{"compound": "As2BaOTi2", "space_group": "P4/mmm", "system": "(100) surface, outermost layer BaTiO, subsurface TiAs2", "method": "DFT-r2SCAN", "work function Φ [eV]": 2.7}
{"compound": "AlGaMn2Ni4", "space_group": "P4/mmm", "system": "(001) surface, outermost layer half a plane of MnGa, subsurface 2 Ni", "method": "DFT-r2SCAN", "work function Φ [eV]": 4.1}
{"compound": "In3Sr5", "space_group": "I4/mcm", "system": "(101) surface, outermost layer Sr, subsurface Sr and In", "method": "DFT-r2SCAN", "work function Φ [eV]": 2.5}
{"compound": "Mg7Sn", "space_group": "I4/mmm", "system": "(001) surface, outermost layer 2 Mg, subsurface MgSn", "method": "DFT-r2SCAN", "work function Φ [eV]": 3.9}